{"compound": "CuClI", "space_group": "P-1, No. 2", "system": "+0.75% uniaxial strain parallel to [100]", "method": "PBEsol+D3(BJ)", "electronic DOS in a window of about ±0.2 eV centered on the Fermi energy [states/eV per atom]": 0.593}
{"compound": "Sc4SbS2", "space_group": "Cmcm, No. 63", "method": "PET-OMAD-S (machine-learned potential)", "modulus of rigidity (Hill average) [GPa]": 43.00, "Young's modulus (Voigt–Reuss–Hill average) [GPa]": 110.9, "VRH Poisson's ratio": 0.290, "aggregate compressional wave velocity VP [km/s]": 5.744, "polycrystalline shear wave velocity [km/s]": 3.124, "Debye temperature from elastic wave velocities [K]": 384.2}
{"compound": "Ca2BiI", "space_group": "P4/mmm", "method": "PBEsol", "calculated energy gap [eV]": 0.0}
{"compound": "Ba2ScTaO6", "space_group": "P4/mmm, No. 123", "system": "-1% uniaxial strain parallel to [001]", "method": "PBEsol", "mean transverse normal strain [%]": 0.203}
{"compound": "PtCu2Al3", "space_group": "P4/mmm, No. 123", "method": "r2SCAN", "density ρ [g/cm3]": 8.261, "average nearest-neighbour interatomic distance [angstrom]": 2.595, "lattice parameter a [angstrom]": 3.098, "length of lattice vector c [angstrom]": 8.441, "mean bond length between the Pt site and its 10 nearest neighbours [angstrom]": 2.675}
{"compound": "MgZn3Se3Te", "space_group": "P3m1", "method": "HLE16", "hole eff. mass (directional harmonic avg.) [m0]": 0.458}
{"compound": "AcMnTeO6", "space_group": "P312, No. 149", "method": "r2SCAN", "spin polarization near EF [%]": 99.99, "largest on-site spin moment [Bohr magnetons]": 3.757}
{"compound": "Sr4ZnCdSi4O2S12", "space_group": "P-4, No. 81", "system": "+1% uniaxial strain parallel to [100]", "method": "MACE-MPA-0 (machine-learned potential)", "total energy per atom referenced to zero strain [meV/atom]": 0.409, "longitudinal stress in uniaxial tension (+) or compression (−) [GPa]": 0.558}
{"compound": "Ta3W3Mo2", "space_group": "Immm, No. 71", "system": "-2.4% uniaxial strain parallel to [001]", "method": "r2SCAN", "longest Ta bond length in the first coordination shell [angstrom]": 2.811, "mean transverse normal strain [%]": 0.839}
{"compound": "BaRhAsO6", "space_group": "P-31c", "method": "MACE-MPA-0 (machine-learned potential)", "lowest Γ-point phonon frequency excluding acoustic modes (imaginary reported as negative) [cm⁻¹]": 54.66}
{"compound": "In2Ga2PAs3", "space_group": "Cc", "system": "P1 order with 58% unlike pairs", "method": "HSE03", "calculated energy gap [eV]": 0.6}
{"compound": "AgH2PO4", "space_group": "Fdd2, No. 43", "system": "cell parameters taken from KH2PO4", "method": "HSE06", "calculated energy gap [eV]": 4.4}
{"compound": "ZrTiV3Ir", "space_group": "R3m, No. 160", "method": "HSE06", "calculated energy gap [eV]": 0.0}
{"compound": "RuCoAg2Al6", "space_group": "P3m1", "system": "on the lattice of RuCoCu2Al6", "method": "SG4", "electronic DOS in a window of about ±0.2 eV centered on the Fermi energy [states/eV per atom]": 0.318}
{"compound": "TiPt2S6", "space_group": "R-3", "system": "at 6 GPa", "method": "r2SCAN+D3(BJ)", "cell volume per atom [Å³/atom]": 17}
{"compound": "SiAs2O7", "space_group": "P6_3/m, No. 176", "method": "PBEsol", "me* [m0]": 0.54}